Computed values

r2SCAN run on Zr₂Ti₂GaC₃ (P6₃/mmc, No. 194), S at an interstitial site finished: change of the cell's net moment with one S atom added = 0.00 μB
r2SCAN run on Y₄HfN₅ (I4/m, No. 87), S at an interstitial site finished: change of the cell's net moment with one S atom added = 0.00 μB
r2SCAN run on Sc₃RhO (Cmcm, No. 63), S at an interstitial site finished: change of the cell's net moment with one S atom added = 0.00 μB
r2SCAN run on Ti₄TaN₄ (I4/m, No. 87), S at an interstitial site finished: change of the cell's net moment with one S atom added = 0.00 μB
r2SCAN run on Nb3Al2C (P4132), interstitial S finished: change of the cell's net moment with one S atom added = 0.00 μB
r2SCAN run on HfZr₅N₅ (C2/m, No. 12), S at an interstitial site finished: change of the cell's net moment with one S atom added = 0.00 μB